We ran hybrid DFT (HSE06) on monoclinic K2H2Se in C2/c, monoclinic and found that its ρ is 2.277 g/cm^3, its mean nearest-neighbour (NN) spacing is 2.230 Å, its cell parameter a is 9.642 Å, its lattice parameter b is 5.444 Å, its unit-cell edge length c is 9.457 Å and its interaxial angle β in the conventional cell is 110.7 °.